1. CaCu2Ge2 [I4/mmm]: r2SCAN min. plasma freq. over all directions 5.47 eV, largest principal plasma frequency 6.97 eV, RMS Fermi velocity vF,rms 8.99 10⁵ m/s, ρλ 12.4 10⁻¹⁶ Ω m², resistivity–mean free path product along the most favorable axis 9.6 10⁻¹⁶ Ω m², ρ × λ (worst-case axis) 14.6 10⁻¹⁶ Ω m²
2. 1T-tantalum diselenide: r2SCAN spin polarization P of the electric current (P < 0 for minority spin) 0.0 %, min. plasma freq. over all directions 2.61 eV, largest principal plasma frequency 5.21 eV, ρλ 14.8 10⁻¹⁶ Ω m², resistivity–mean free path product along the most favorable axis 11.5 10⁻¹⁶ Ω m², ρ × λ (worst-case axis) 34.3 10⁻¹⁶ Ω m²